DFT results

A full inhibitor layer of phenylphosphonic acid (bound by PhPO3H2 → PC6H6O3* + ½ H2) on clean Ru(0001) (in-plane cell area 1.57 nm², areal density of 1.9 molecules/nm²) was studied in r2SCAN+rVV10, where its mean interatomic distance of the O-Ru bonds to the surface equals 2.13 Å, its mean interatomic distance of the C-Ru bonds to the surface equals 2.23 Å, its mean qB of the largest adsorbed fragment of each molecule equals -1.18 e and its difference in cell dipole moment, inhibited minus uninhibited surface (positive if its positive end points outward) equals 1.23 e Å.